Simulation summary

amorphous GeSe, reaction Ge-Se + HCl → Ge-Cl + H-Se of one molecule with one Ge-Se bond, at one 2.55 Å bond picked for a low transition state, with the attacked Ge bonded to 2 Se, and the leaving Se to 2 Ge at an angle of 107° to the bond, at the transition state
functional: r2SCAN+rVV10
remark: a learned potential made the glass; the attacked bond doesn't fully break
net atomic charge on the attacked Ge (Bader): 0.83 e
partial charge (Bader) on the leaving Se: -0.51 e
Bader charge q of the Cl from the incoming molecule: -0.55 e
net atomic charge of the transferred H from Bader analysis: 0.23 e